at 0 K, r2SCAN gives KOCN [R3m, no. 160] a largest linear electro-optic coefficient at constant strain of 1.11 pm/V, a maximum clamped electro-optic figure of merit n³r of 3.2 pm/V and a n³r^S/ε in the optimum orientation (ε ∥ applied field) of 0.89 pm/V.
an independent-particle absorption spectrum (r2SCAN, shifted to HSE06's gap) gives Ge2SeS [Pmc21, no. 26] (remark: by direct transitions alone, 0.65 eV above the indirect gap) an absorption onset (α = 1 μm⁻¹) of 2.20 eV.
a calculation of effective masses (r2SCAN on HSE06's structure, without spin-orbit coupling) gives Li5CdO3 [P2/m, no. 10] (remark: or more) an electron effective mass in the heaviest direction of 50 m_0.
r2SCAN+rVV10 gives KICl4 [I4/mcm, no. 140] (remark: without LO-TO splitting) a highest optical phonon frequency at Γ of 279 cm-1.
r2SCAN predicts that MgRh3SiB [P-62m] has a mean atomic volume of 12.5 Å3/atom.
r2SCAN predicts that LiIn2 [F-43m] has a total magnetic moment per atom of 0.00 μ_B/atom.
r2SCAN predicts that NaLuHg2O4 [P2/m, no. 10] has a formation enthalpy of -1.75 eV/atom.
r2SCAN+rVV10 predicts that CrB-type LaGa [Cmcm] (remark: the magnetic order is undecided) has a maximum on-site magnetic moment of 0.04 μ_B, a saturation magnetization of 0.02 T, an absolute spin polarisation at the Fermi level of 47 % and an energy gain of the FM state over the most stable alternative spin configuration of 1 meV per magnetic atom.
HSE06 gives InTiSbO6 [P42nm, no. 102] a calculated band gap of 3.75 eV.
the Wannier-Mott model (on r2SCAN's masses and permittivity) predicts that NaSnP [P63mc, no. 186] has a Wannier exciton Bohr radius aX of 45.7 Å and an exciton binding energy in the hydrogenic Wannier model of 0.018 eV.
r2SCAN, from the optical spectrum predicts that Cu3NiS8 [R-3, no. 148] has a free-carrier plasma energy of 3.80 eV.
r2SCAN+rVV10 with independent particles and HSE06's gap, where absorption reaches 1 per μm gives LiBaAs [P-6m2, no. 187] an absorption onset (α = 1 μm⁻¹) of 1.24 eV.
r2SCAN predicts that Tb3Pd4In [P4/mmm, no. 123] has a mean atomic volume of 20.4 Å3/atom.
r2SCAN predicts that YbCuSn [P63mc, no. 186] has a mean atomic volume of 21.5 Å3/atom.
r2SCAN+rVV10 predicts that In4V2O7 [P-3m1, no. 164] has a largest principal effective mass of holes of 1.01 m_0, a VB1–VB2 splitting at the VBM of 2.15 eV, a minimum energy separation to the next conduction band for states near the CBM of 0.00 eV, a minimum VB1–VB2 splitting over states near the VBM of 1.78 eV, an absolute CBM offset between spin channels of 0.00 eV and an absolute VBM offset between spin channels of 0.00 eV.
r2SCAN predicts that WTeO5 [P21, no. 4] has a formation enthalpy of -1.76 eV/atom.
r2SCAN gives ScWO3F3 [R3] a ρ of 4.62 g cm⁻³, an energy above the lowest-energy combination of other phases of 46 meV atom⁻¹ and an E_coh of 6.13 eV/atom.
r2SCAN predicts that Li3BiBr6 [P31m, no. 157] has a high-frequency dielectric constant ε∞ of 3.37, a frequency of the lowest-lying optic mode at the zone centre of 37 cm-1, a top of the phonon spectrum at Γ with the LO–TO correction applied of 382 cm-1 and a mean infrared-active phonon frequency of 109 cm-1.
r2SCAN gives Nb3PTe3 [P63/m, no. 176] a mean atomic volume of 23.7 Å3/atom.
r2SCAN predicts that Cs2AgPdCl5 [P4/mmm, no. 123] has a conduction-band density of states effective mass of 0.507 m_0, a minimum directional electron effective mass of 0.501 m_0, an electron effective mass in the heaviest direction of 0.556 m_0, a vertical energy gap from the conduction band edge to the next band up of 4.34 eV, a density of states effective mass of holes mdh of 1.19 m_0 and an effective hole mass mh* along the direction of smallest mass of 0.573 m_0.
r2SCAN+U predicts that La2CoGaO6 [R-3, no. 148] has a calculated Eg^dir of 2.42 eV.
r2SCAN gives RbAuZn2 [R-3m, no. 166] a mean atomic volume of 27.2 Å3/atom.
r2SCAN predicts that Li2YSn [Fm-3m, no. 225] has a minimum over directions of the r2SCAN phonon-limited resistivity ρ at 300 K of 37.26 μΩ-cm, a maximum-to-minimum directional resistivity ratio from the r²SCAN functional of 1, a phonon-limited resistivity at 77 K from the Ziman formula (r2SCAN) of 7.39 μΩ-cm, a r2SCAN relative temperature coefficient of the electron-phonon resistivity, d(ln ρ)/dT, at 300 K of 0.36 % per K, a r2SCAN Drude scattering time τ at 300 K of 7.4 fs and a Drude plasma frequency calculated with r2SCAN of 4.22 eV.
r2SCAN+rVV10 predicts that ZnBeTe2 [Pmc21] has a calculated band gap of 1.97 eV.
HSE06 gives Pb2IBr2Cl [Pmc21, no. 26] a calculated band gap of 3.64 eV.
r2SCAN+rVV10 gives Y3IrI3 [P21/m, no. 11] an ωp,max of 2.19 eV and a plasma frequency anisotropy ωp,max/ωp,mid of 1.6.
r2SCAN+rVV10 gives CaLa2GeCl4 [R-3m] a ρ of 4.06 g cm⁻³, an energy above the lowest-energy combination of other phases of 19 meV atom⁻¹ and an E_coh of 4.79 eV/atom.
r2SCAN+rVV10 gives MoO3·H2O [P21, no. 4] an energy above the lowest-energy combination of other phases of -5 meV atom⁻¹.
PBE predicts that BaSn4SbSe4 [R-3m, no. 166] has a formation enthalpy of -0.61 eV/atom.
r2SCAN+rVV10, averaged at 300 K gives Tl2SeO3 [C2/m, no. 12] an avg. mh* of 1.21 m_0.
r2SCAN predicts that Ba2TaNb4O9 [P4/mmm] has a total magnetic moment per atom of 0.00 μ_B/atom.
PBEsol against the same mixture predicts that NbNi5Ga4 [P63/mmc] (compare: mixture) has a formation energy with respect to competing phases (PBEsol) of 15 meV atom⁻¹.